Calculated properties

Compound  Space group  Case  Method  Remark  Result
I2SiY2  No. 166  -  rev-vdW-DF2  -  average DOS within approximately ±0.4 eV of the Fermi level 0.220 states/eV per atom
Co2FeNi2  No. 160  (11-20) slab, film thickness 6.1 Å  MEAM (force field)  -  surface formation energy 2.1 J/m²
full-Heusler HfNi2Sn  Fm-3m  Ta substituting for Hf, 1 in 8  r2SCAN+SOC  doubtful  substitutional energy 1.1 eV
GaGeNaO4  No. 82  neutral Ge-site vacancy (VGe), 35 atoms per supercell  GGA-PBEsol  -  net spin magnetisation per cell 4 μ_B; maximum atom-resolved spin moment 0.850 μ_B
La2PdCu3Sn4  C222  Ge substituting for Sn (site 2 of 3), 1 in 12  HSE  -  average DOS within approximately ±0.4 eV of the Fermi level 0.354 states/eV per atom
AlGa3Mn12  No. 229  -  GGA-PBEsol  -  volumetric mass density 8.066 g/cc; average nearest-neighbor distance 2.534 Å; cell parameter a 7.170 Å; avg. distance from Ga to its 12 NNs 2.535 Å; avg. distance from Al to its 12 NNs 2.536 Å
C5HfTi4  No. 139  neutral Ti-site vacancy (VTi) (site 2 of 2), 50 atoms per supercell  r²SCAN  doubtful: the cell's symmetry or starting geometry may have kept it from a lower structure  average DOS within approximately ±0.4 eV of the Fermi level 0.211 states/eV per atom
iron dititanate  No. 2  S atom occupying an O lattice site (SO) (next to 2 Fe and 2 Ti), 1-in-20 replacement  r2SCAN+rVV10  -  calculated maximum gap around the Fermi energy 0.660 eV; calculated gap between the highest occupied and lowest unoccupied levels 0.317 eV
Fe2MoNbTi2  No. 12  -  GGA-PBEsol  -  V/N 14 Å^3/atom
Co4Cu  -  thin (110)-oriented layer, t_film ≈ 12 Å, surface ∥ parent {210}_cubic, outermost Co → Ru  HSE  -  calculated VBM–CBM gap 0.0 eV
AuCaGaMg2  No. 42  -  WC  -  average DOS within approximately ±0.4 eV of the Fermi level 0.545 states/eV per atom
As4Ca5P4  No. 12  Sn atom occupying an As lattice site (SnAs), 1-in-8 replacement  GGA-PBEsol  doubtful  net spin magnetisation per cell 0.333 μ_B; maximum atom-resolved spin moment 0.057 μ_B
CoCuLa2O6  No. 148  neutral Co-on-Cu antisite (CoCu), 40 atoms per supercell  r²SCAN  doubtful: the cells may be in different spin or electronic states, so their differences needn't come from the stated change  average DOS within approximately ±0.4 eV of the Fermi level 0.221 states/eV per atom; DOS spin polarization near EF -25.94 %; net spin magnetisation per cell 7.676 μ_B; maximum atom-resolved spin moment 2.754 μ_B
Ni2P2Tb  No. 139  -  HSE  -  magnetic moment 1.2 Bohr magnetons per atom
Cl2N2O4PdRb2  No. 64  (001) slab, film thickness 11.6 Å  r²SCAN  -  CBM depth below vacuum 4.0 eV
Cl3KTc  No. 9  Se atom occupying a Cl lattice site (SeCl) (site 1 of 6), 1-in-24 replacement  DFT-LDA  doubtful: it includes the strain energy of another functional's geometry  substitutional energy 1.4 eV